{"compound": "hexagonal InGaAlP3", "space_group": "P6_3mc", "method": "DFT-PBEsol", "computed minimum direct band gap [eV]": 1.010}